{"compound": "La2Os4GaCu3C2", "space_group": "#107", "method": "r2SCAN meta-GGA", "calculated band gap [eV]": 0.00}
{"compound": "Li2SrSnSe4", "space_group": "I-42m", "system": "(100) surface, 3.5 Å film", "method": "r2SCAN meta-GGA", "calculated band gap [eV]": 2.30}